{"formula": "Fe₂Co₂Ni", "sg": "R3m", "xc": "PBEsol", "N(E) within ~0.2 eV of EF [states/eV per atom]": 1.183, "spin polarization around the Fermi energy [%]": -42.33, "VRH shear modulus G [GPa]": 70.95, "E_Hill [GPa]": 190.1, "c11 [GPa]": 312.8, "c12 [GPa]": 144.4}
{"formula": "Pd₃CuZn (110) surface", "sg": "Cmcm", "case": "d_slab = 7.9 Å", "xc": "HSE06", "remark": "doubtful", "N(E) within ~0.2 eV of EF [states/eV per atom]": 0.188}